According to ωB97M-V/SMD//B3LYP-D4, the aqueous cleavage of the Si-H bond of Si(SiH3)3-H (a cluster model of silicon) by NH2O⁻ (3 further explicit waters, etchant at 1 mol/L, associative path) (remark: this method missed its lab check) has a Gibbs energy of the reactant complex relative to the separated reactants (25 °C) of 24.8 kJ/mol, a Gibbs energy of the first transition state relative to the separated reactants (Si-O forms, 25 °C) of 30.0 kJ/mol, a Gibbs energy of the intermediate relative to the separated reactants (adduct, 25 °C) of 10.0 kJ/mol, a Gibbs energy of the second transition state relative to the separated reactants (Si-H breaks and H transfer, 25 °C) of 76.2 kJ/mol and a Gibbs energy of the product complex relative to the separated reactants (25 °C) of -35.0 kJ/mol.
At the ωB97M-V/C-PCM//B3LYP-D4 level, the bond-cleaving attack of HF, accompanied by AcOH, on the Si–N bond of the Si3N4 cluster model Si(NHSiH3)2F-NHSiH3 in water (microsolvated by 3 additional H2O, c(preassociated etchant) = 1 mol/L, associative path) (remark: this method missed its lab check) shows a Gibbs energy of the reactant complex relative to the separated reactants (25 °C) of 41.9 kJ/mol, a Gibbs energy of the first transition state relative to the separated reactants (Si-F forms, 25 °C) of 58.7 kJ/mol, a Gibbs energy of the first intermediate relative to the separated reactants (adduct, 25 °C) of 34.7 kJ/mol, a Gibbs energy of the second intermediate relative to the separated reactants (adduct, 25 °C) of -7.3 kJ/mol, a Gibbs energy of the third intermediate relative to the separated reactants (adduct, 25 °C) of -0.9 kJ/mol and a Gibbs energy of the third transition state relative to the separated reactants (Si-N breaks, 25 °C) of 13.7 kJ/mol.
At the LC-ωPBE-D3(BJ)/SMD//B3LYP-D4 level, Si-Si bond cleavage in SiH2(OH)-Si(SiH3)3 (a cluster model of silicon) by OH⁻ in aqueous solution (3 extra explicit H2O, [etchant] = 1 M, associative pathway) (remark: this method missed its lab check) shows a Gibbs energy of the reactant complex relative to the separated reactants (25 °C) of -15.1 kJ/mol, a Gibbs energy of the first transition state relative to the separated reactants (Si-O forms, 25 °C) of 47.8 kJ/mol, a Gibbs energy of the first intermediate relative to the separated reactants (adduct, 25 °C) of 14.0 kJ/mol, a Gibbs energy of the second intermediate relative to the separated reactants (with the bond broken and a new group on the center, 25 °C) of -19.5 kJ/mol, a Gibbs energy of the third transition state relative to the separated reactants (H transfer, 25 °C) of -3.3 kJ/mol and a Gibbs energy of the product complex relative to the separated reactants (25 °C) of -79.4 kJ/mol.
According to LC-ωPBE-D3(BJ)/SMD//B3LYP-D4, the Ti–N bond-breaking reaction of Ti(OH)3-NHTi(OH)3 (a cluster representing an oxidized titanium nitride surface) with Cl⁻ in water (3 extra explicit H2O, [etchant] = 1 M, incoming ligand coordinates to the metal first) (remark: this method missed its lab check; includes the metal's uptake of water; the metal may hold too few waters; forms with a further bridge, which can be much lower, were left out) has a Gibbs energy of the reactant complex relative to the separated reactants (25 °C) of -17.9 kJ/mol, a Gibbs energy of the first transition state relative to the separated reactants (Ti-Cl forms, 25 °C) of 56.5 kJ/mol, a Gibbs energy of the first intermediate relative to the separated reactants (with the bond whole and a new group other than water on the metal, 25 °C) of 43.6 kJ/mol, a Gibbs energy of the second transition state relative to the separated reactants (2 H transfers, 25 °C) of 102.2 kJ/mol, a Gibbs energy of the second intermediate relative to the separated reactants (with the bond whole and a new group other than water on the metal, 25 °C) of -15.4 kJ/mol and a Gibbs energy of the third transition state relative to the separated reactants (Ti-N breaks, 25 °C) of 15.0 kJ/mol.
According to ωB97M-V/SMD//B3LYP-D4, oxidative attack by H2O2 on the Ge–H bond of GeH3-H in water (+3 explicit H2O, 1 M etchant, 1-step oxidation) (remark: this method missed its lab check) has a Gibbs energy of the reactant complex relative to the separated reactants (25 °C) of 26.9 kJ/mol and a Gibbs energy of the product complex relative to the separated reactants (25 °C) of -341.5 kJ/mol.
At the r2SCAN-D4/SMD//B3LYP-D4 level, the hydrolytic cleavage in water of the silicon–fluorine bond on a halogen-etched silicon surface modeled as a SiH(SiH3)2–F cluster (model with 3 extra explicit waters, reacting associatively in pure water) (remark: this method missed its lab check) shows a Gibbs energy of the reactant complex relative to the separated reactants (25 °C) of 18.7 kJ/mol, a Gibbs energy of the intermediate relative to the separated reactants (adduct, 25 °C) of 57.3 kJ/mol and a Gibbs energy of the product complex relative to the separated reactants (25 °C) of 20.7 kJ/mol.
At the PBE0-D3(BJ)/SMD//B3LYP-D4 level, the aqueous cleavage of the Si-Si bond of SiF-Si across the dimer of a nine-atom cage cut from Si(100) and capped with H (a cluster model of silicon) by HF (3 extra explicit H2O, [etchant] = 1 M, associative pathway) (remark: this method missed its lab check) shows a Gibbs energy of the reactant complex relative to the separated reactants (25 °C) of 28.4 kJ/mol, a Gibbs energy of the first transition state relative to the separated reactants (Si-F forms and H transfer, 25 °C) of 56.4 kJ/mol, a Gibbs energy of the first intermediate relative to the separated reactants (adduct, 25 °C) of 49.9 kJ/mol, a Gibbs energy of the second transition state relative to the separated reactants (Si-Si breaks, 25 °C) of 74.3 kJ/mol, a Gibbs energy of the second intermediate relative to the separated reactants (with the bond broken and a new group on the center, 25 °C) of 67.8 kJ/mol and a Gibbs energy of the product complex relative to the separated reactants (25 °C) of -46.3 kJ/mol.
According to PBE0-D3(BJ)/SMD//B3LYP-D4, HF2⁻-induced rupture of the Ge–H bond of GeF3-H in aqueous media (3 extra explicit H2O, [etchant] = 1 M, associative pathway) (remark: this method missed its lab check) has a Gibbs energy of the reactant complex relative to the separated reactants (25 °C) of 32.1 kJ/mol, a Gibbs energy of the first intermediate relative to the separated reactants (adduct, 25 °C) of -16.4 kJ/mol, a Gibbs energy of the second transition state relative to the separated reactants (Ge-F forms and H transfer, 25 °C) of -2.6 kJ/mol, a Gibbs energy of the second intermediate relative to the separated reactants (adduct, 25 °C) of -11.6 kJ/mol, a Gibbs energy of the third transition state relative to the separated reactants (Ge-H breaks and H transfer, 25 °C) of 40.4 kJ/mol and a Gibbs energy of the product complex relative to the separated reactants (25 °C) of -58.8 kJ/mol.
At the DLPNO-CCSD(T)/CBS//B3LYP-D4 plus ωB97M-V/SMD solvation level, aqueous-phase H3PO4 attack cleaving the B–O linkage of a B(OH)2-OSi(OH)3 cluster representing borosilicate glass (3 extra explicit H2O, [etchant] = 1 M, associative pathway) (remark: this method missed its lab check) shows a Gibbs energy of the reactant complex relative to the separated reactants (25 °C) of 26.2 kJ/mol, a Gibbs energy of the first transition state relative to the separated reactants (B-O forms, 25 °C) of 47.0 kJ/mol, a Gibbs energy of the intermediate relative to the separated reactants (adduct, 25 °C) of 43.4 kJ/mol, a Gibbs energy of the second transition state relative to the separated reactants (B-O breaks and H transfer, 25 °C) of 62.5 kJ/mol and a Gibbs energy of the product complex relative to the separated reactants (25 °C) of 30.9 kJ/mol.
At the r2SCAN-D4/SMD//B3LYP-D4 level, the aqueous cleavage of the Si-O bond of SiF3-OAs(OH)2 (a cluster model of arsenic-doped oxide) by water (helped by H3PO4) (3 extra explicit H2O, [etchant] = 1 M, associative pathway) (remark: this method missed its lab check) shows a Gibbs energy of the reactant complex relative to the separated reactants (25 °C) of 15.2 kJ/mol, a Gibbs energy of the first transition state relative to the separated reactants (Si-O forms, 25 °C) of 21.3 kJ/mol, a Gibbs energy of the first intermediate relative to the separated reactants (adduct, 25 °C) of 9.9 kJ/mol, a Gibbs energy of the second transition state relative to the separated reactants (H transfer, 25 °C) of 18.9 kJ/mol, a Gibbs energy of the second intermediate relative to the separated reactants (adduct, 25 °C) of 2.8 kJ/mol and a Gibbs energy of the third transition state relative to the separated reactants (H transfer, 25 °C) of 20.1 kJ/mol.
According to r2SCAN-D4/SMD//B3LYP-D4, HF-induced Si–C bond rupture in Si(OH)3-CH2SiH3 (a molecular model of SiC or SiCO) in aqueous media (no further explicit waters, etchant at 1 mol/L, associative path) (remark: this method missed its lab check) has a Gibbs energy of the reactant complex relative to the separated reactants (25 °C) of 0.4 kJ/mol, a Gibbs energy of the first transition state relative to the separated reactants (Si-F forms and H transfer, 25 °C) of 92.6 kJ/mol, a Gibbs energy of the intermediate relative to the separated reactants (adduct, 25 °C) of 47.5 kJ/mol, a Gibbs energy of the second transition state relative to the separated reactants (Si-C breaks and H transfer, 25 °C) of 138.9 kJ/mol and a Gibbs energy of the product complex relative to the separated reactants (25 °C) of -108.7 kJ/mol.
At the r2SCAN-D4/SMD//B3LYP-D4 level, the reaction in water in which the HO2⁻ anion oxidizes the Si–H bond of SiHF2-H (multistep oxidation in 1 M etchant with 3 extra explicit solvent waters) (remark: this method missed its lab check) shows a Gibbs energy of the reactant complex relative to the separated reactants (25 °C) of 19.4 kJ/mol, a Gibbs energy of the first intermediate relative to the separated reactants (adduct, 25 °C) of -53.1 kJ/mol, a Gibbs energy of the second intermediate relative to the separated reactants (adduct, 25 °C) of 2.0 kJ/mol, a Gibbs energy of the third transition state relative to the separated reactants (Si-O forms and Si-O breaks, 25 °C) of 24.9 kJ/mol, a Gibbs energy of the third intermediate relative to the separated reactants (adduct, 25 °C) of -0.5 kJ/mol and a Gibbs energy of the fourth transition state relative to the separated reactants (4 H transfers, 25 °C) of 3.4 kJ/mol.
At the ωB97M-V/C-PCM//B3LYP-D4 level, aqueous-phase Si–H scission of Si(OH)3-H by HF (3 extra explicit H2O, [etchant] = 1 M, associative pathway) (remark: this method missed its lab check) shows a Gibbs energy of the reactant complex relative to the separated reactants (25 °C) of 16.7 kJ/mol, a Gibbs energy of the first transition state relative to the separated reactants (Si-F forms and 2 H transfers, 25 °C) of 61.9 kJ/mol, a Gibbs energy of the intermediate relative to the separated reactants (adduct, 25 °C) of 54.4 kJ/mol, a Gibbs energy of the second transition state relative to the separated reactants (Si-H breaks and H transfer, 25 °C) of 77.9 kJ/mol and a Gibbs energy of the product complex relative to the separated reactants (25 °C) of -95.5 kJ/mol.
According to DLPNO-CCSD(T)/CBS//B3LYP-D4 plus ωB97M-V/SMD solvation, the aqueous cleavage of the Si-Cl bond of SiCl2(OH)-Cl by HF (3 further explicit waters, etchant at 1 mol/L, associative path) (remark: this method missed its lab check) has a Gibbs energy of the reactant complex relative to the separated reactants (25 °C) of 18.8 kJ/mol, a Gibbs energy of the first transition state relative to the separated reactants (Si-F forms and 2 H transfers, 25 °C) of 54.6 kJ/mol, a Gibbs energy of the intermediate relative to the separated reactants (adduct, 25 °C) of 4.9 kJ/mol, a Gibbs energy of the second transition state relative to the separated reactants (Si-Cl breaks, 25 °C) of 13.9 kJ/mol and a Gibbs energy of the product complex relative to the separated reactants (25 °C) of -23.2 kJ/mol.
At the ωB97M-V/C-PCM//B3LYP-D4 level, the aqueous cleavage of the Si-N bond of Si(NHSiH3)2(OH)-NHSiH3 (a cluster model of silicon nitride) by water (helped by NH4⁺) (3 further explicit waters, etchant at 1 mol/L, associative path) (remark: this method missed its lab check) shows a Gibbs energy of the reactant complex relative to the separated reactants (25 °C) of 27.3 kJ/mol, a Gibbs energy of the first transition state relative to the separated reactants (Si-O forms and H transfer, 25 °C) of 89.6 kJ/mol, a Gibbs energy of the first intermediate relative to the separated reactants (adduct, 25 °C) of 45.1 kJ/mol, a Gibbs energy of the second intermediate relative to the separated reactants (adduct, 25 °C) of 39.4 kJ/mol and a Gibbs energy of the product complex relative to the separated reactants (25 °C) of -3.7 kJ/mol.
According to PBE0-D3(BJ)/SMD//B3LYP-D4, Si–N bond cleavage by HF together with H3O⁺ in the silicon nitride cluster model Si(NHSiH3)(OH)2-NHSiH3 in aqueous solution (microsolvated by 3 additional H2O, c(preassociated etchant) = 1 mol/L, associative path) (remark: this method missed its lab check) has a Gibbs energy of the reactant complex relative to the separated reactants (25 °C) of 2.0 kJ/mol, a Gibbs energy of the first transition state relative to the separated reactants (Si-F forms, 25 °C) of 32.5 kJ/mol, a Gibbs energy of the first intermediate relative to the separated reactants (adduct, 25 °C) of -14.7 kJ/mol, a Gibbs energy of the second transition state relative to the separated reactants (H transfer, 25 °C) of -0.5 kJ/mol, a Gibbs energy of the second intermediate relative to the separated reactants (adduct, 25 °C) of -37.2 kJ/mol and a Gibbs energy of the product complex relative to the separated reactants (25 °C) of -65.8 kJ/mol.
According to ωB97M-V/SMD//B3LYP-D4, Si-C cleavage by HF2⁻(aq) in Si(CH2SiH3)(OH)2-CH2SiH3 (cluster model for SiC or SiCO) (3 extra explicit H2O, [etchant] = 1 M, associative pathway) (remark: this method missed its lab check) has a Gibbs energy of the reactant complex relative to the separated reactants (25 °C) of 13.4 kJ/mol, a Gibbs energy of the first transition state relative to the separated reactants (Si-F forms, 25 °C) of 71.1 kJ/mol, a Gibbs energy of the intermediate relative to the separated reactants (adduct, 25 °C) of 49.9 kJ/mol, a Gibbs energy of the second transition state relative to the separated reactants (Si-C breaks and 3 H transfers, 25 °C) of 148.1 kJ/mol and a Gibbs energy of the product complex relative to the separated reactants (25 °C) of -88.0 kJ/mol.
According to DLPNO-CCSD(T)/CBS//B3LYP-D4 plus ωB97M-V/SMD solvation, the aqueous cleavage of the Si-O bond of Si(OH)3-OH by F⁻ with NH4⁺ (microsolvated by 3 additional H2O, c(preassociated etchant) = 1 mol/L, associative path) (remark: this method missed its lab check) has a Gibbs energy of the reactant complex relative to the separated reactants (25 °C) of 15.5 kJ/mol, a Gibbs energy of the first transition state relative to the separated reactants (Si-F forms, 25 °C) of 50.3 kJ/mol, a Gibbs energy of the intermediate relative to the separated reactants (adduct, 25 °C) of 26.7 kJ/mol, a Gibbs energy of the second transition state relative to the separated reactants (Si-O breaks and H transfer, 25 °C) of 52.0 kJ/mol and a Gibbs energy of the product complex relative to the separated reactants (25 °C) of 26.4 kJ/mol.
At the PBE0-D3(BJ)/SMD//B3LYP-D4 level, Si–O bond cleavage by aqueous H2F3⁻ in the low-k organosilicate cluster model Si(CH3)(OH)2-OSiH3 (3 extra explicit H2O, [etchant] = 1 M, associative pathway) (remark: this method missed its lab check) shows a Gibbs energy of the reactant complex relative to the separated reactants (25 °C) of 6.1 kJ/mol, a Gibbs energy of the first transition state relative to the separated reactants (Si-F forms and H transfer, 25 °C) of 60.1 kJ/mol, a Gibbs energy of the first intermediate relative to the separated reactants (adduct, 25 °C) of 36.4 kJ/mol, a Gibbs energy of the second transition state relative to the separated reactants (H transfer, 25 °C) of 52.0 kJ/mol, a Gibbs energy of the second intermediate relative to the separated reactants (adduct, 25 °C) of 51.7 kJ/mol and a Gibbs energy of the third transition state relative to the separated reactants (Si-O breaks and 2 H transfers, 25 °C) of 55.4 kJ/mol.
At the PBE0-D3(BJ)/SMD//B3LYP-D4 level, the aqueous cleavage of the Si-Si bond of Si(OH)2F-SiH3 (a cluster model of silicon) by HF2⁻ (3 further explicit waters, etchant at 1 mol/L, associative path) (remark: this method missed its lab check) shows a Gibbs energy of the reactant complex relative to the separated reactants (25 °C) of 6.5 kJ/mol, a Gibbs energy of the first transition state relative to the separated reactants (Si-F forms, 25 °C) of 26.6 kJ/mol, a Gibbs energy of the first intermediate relative to the separated reactants (adduct, 25 °C) of 11.8 kJ/mol, a Gibbs energy of the second transition state relative to the separated reactants (Si-Si breaks, 25 °C) of 66.7 kJ/mol, a Gibbs energy of the second intermediate relative to the separated reactants (with the bond broken and a new group on the center, 25 °C) of 37.2 kJ/mol and a Gibbs energy of the product complex relative to the separated reactants (25 °C) of -99.5 kJ/mol.
According to LC-ωPBE-D3(BJ)/SMD//B3LYP-D4, Si–Cl bond cleavage in SiCl3-Cl via acid hydrolysis with H3O⁺ in water (3 extra explicit H2O, [etchant] = 1 M, associative pathway) (remark: this method missed its lab check; probably too high, as the hydronium must stay beside the bond) has a Gibbs energy of the reactant complex relative to the separated reactants (25 °C) of 49.3 kJ/mol, a Gibbs energy of the first transition state relative to the separated reactants (Si-O forms, 25 °C) of 84.3 kJ/mol, a Gibbs energy of the intermediate relative to the separated reactants (adduct, 25 °C) of 69.0 kJ/mol, a Gibbs energy of the second transition state relative to the separated reactants (Si-Cl breaks and 2 H transfers, 25 °C) of 79.5 kJ/mol and a Gibbs energy of the product complex relative to the separated reactants (25 °C) of 29.3 kJ/mol.
According to ωB97M-V/SMD//B3LYP-D4, the aqueous cleavage of the B-O bond of [B(OH)2F-OSiH3]⁻ (a cluster model of borosilicate glass) by OH⁻ (3 further explicit waters, etchant at 1 mol/L, dissociative path) (remark: this method missed its lab check; continuum solvation is poor at so high a charge) has a Gibbs energy of the reactant complex relative to the separated reactants (25 °C) of 31.2 kJ/mol, a Gibbs energy of the first transition state relative to the separated reactants (B-O breaks, 25 °C) of 74.9 kJ/mol, a Gibbs energy of the intermediate relative to the separated reactants (with the bond broken and nothing in its place, 25 °C) of 39.2 kJ/mol, a Gibbs energy of the second transition state relative to the separated reactants (B-O forms and 2 H transfers, 25 °C) of 79.9 kJ/mol and a Gibbs energy of the product complex relative to the separated reactants (25 °C) of 6.7 kJ/mol.
According to LC-ωPBE-D3(BJ)/SMD//B3LYP-D4, the aqueous cleavage of the Si-O bond of Si(OH)3-OCH3 (a cluster model of deposited SiO2) by water (3 further explicit waters, in pure water, associative path) (remark: this method missed its lab check) has a Gibbs energy of the reactant complex relative to the separated reactants (25 °C) of 9.6 kJ/mol, a Gibbs energy of the first transition state relative to the separated reactants (Si-O forms, 25 °C) of 60.1 kJ/mol, a Gibbs energy of the first intermediate relative to the separated reactants (adduct, 25 °C) of 58.5 kJ/mol, a Gibbs energy of the second transition state relative to the separated reactants (3 H transfers, 25 °C) of 87.2 kJ/mol, a Gibbs energy of the second intermediate relative to the separated reactants (adduct, 25 °C) of 55.0 kJ/mol and a Gibbs energy of the third transition state relative to the separated reactants (Si-O breaks, 25 °C) of 61.0 kJ/mol.
According to ωB97M-V/C-PCM//B3LYP-D4, the Si-N cleavage reaction in silicon nitride wet etching by aqueous NH2O⁻ (model cluster Si(NH2)3-N(SiH3)2) (3 extra explicit H2O, [etchant] = 1 M, associative pathway) (remark: this method missed its lab check) has a Gibbs energy of the reactant complex relative to the separated reactants (25 °C) of 27.9 kJ/mol, a Gibbs energy of the first transition state relative to the separated reactants (Si-O forms, 25 °C) of 102.4 kJ/mol, a Gibbs energy of the intermediate relative to the separated reactants (adduct, 25 °C) of 26.9 kJ/mol, a Gibbs energy of the second transition state relative to the separated reactants (Si-N breaks, 25 °C) of 55.5 kJ/mol and a Gibbs energy of the product complex relative to the separated reactants (25 °C) of -1.4 kJ/mol.